First-principles data

TiNbGe4 (space group F222), Ta substituting for Nb, 16.7% Ta
functional: GGA-PBEsol
mean density of states in a window of roughly ±0.4 eV centred on E<sub>F</sub>: 0.355 states/eV per atom

B<sub>5</sub>AlSb<sub>6</sub> (space group P3m1)
functional: GGA-PBEsol
mean density of states in a window of roughly ±0.4 eV centred on E<sub>F</sub>: 0.109 states/eV per atom

GaB<sub>6</sub>As (space group C2)
functional: r2SCAN+rVV10
mean density of states in a window of roughly ±0.4 eV centred on E<sub>F</sub>: 0.121 states/eV per atom

VNbSe4 (space group P-6m2)
functional: PBE+D3(BJ)
mean density of states in a window of roughly ±0.4 eV centred on E<sub>F</sub>: 0.596 states/eV per atom
degree of spin polarisation around E<sub>F</sub>: -14.18 %
largest local spin magnetic moment μ<sub>spin</sub>: 0.825 μ_B